| formula | symmetry | method | volume at 300 K with vibrations by r2SCAN+U [Å³ per atom] |
|---|---|---|---|
| Al3CuO6 | C2 | r²SCAN+U, at 300 K with vibrations | 8.85 |
| Cu7PbCa8F32 | Cmmm | r²SCAN+U, at 300 K with vibrations | 13.17 |